{"compound": "an extra Mn atom in amorphous Si3N4", "system": "charge +1, mean over cells", "method": "PBEsol on r2SCAN geometries", "remark": "not checked against measurements; a learned potential made the glass; the guest binds to a flaw of the glass in some cells; a lower path may be missing", "overall barrier to travel 10 Å from the most stable position [eV]": 3.06}
{"compound": "monoclinic HfO2", "space_group": "P21/c", "system": "Al on Hf's site next to W on Hf's site, charge +1, atom: Al with 6 O at 1.85 to 2.16 Å, part of the defect", "method": "r2SCAN ΔSCF", "remark": "such values missed their lab check, which had only other elements", "Al 2p BE shift referenced to the aluminum-on-hafnium defect with charge -1 [eV]": 0.28, "initial-state contribution to the Al 2p core-level shift relative to substitutional Al on the Hf site in charge state -1 [eV]": 0.28, "Al 2p XPS shift due to final-state effects (referenced to aluminum substituting for hafnium in the -1 charge state) [eV]": 0.00}
{"compound": "NH3 adsorbed on Al/Co-terminated CoAl(110) precovered with 3.3 I per nm²", "system": "0.91 nm² cell", "method": "optB88-vdW//rev-vdW-DF2", "remark": "the same calculation in rev-vdW-DF2 missed its lab check on clean surfaces", "E_ad (negative = bound) [eV]": -1.05, "change in adsorbate binding energy from the clean surface (positive = weakened, negative = strengthened) [eV]": -0.14}
{"compound": "wurtzite AlN", "system": "gallium-for-aluminum substitution neighboring a nitrogen vacancy (GaAl–VN), net spin moment: 0 μB for charge -1, 1 μB for charge -2, metastable defect configuration for charge -1", "method": "r2SCAN + one-dimensional multiphonon theory with HSE06 coupling", "remark": "a lower electronic state was found; other routes probably dominate; such values missed their lab check badly, and real capture can be far faster", "direct multiphonon electron capture cross-section at 300 K, charge state -1 [cm²]": 2.5e-20}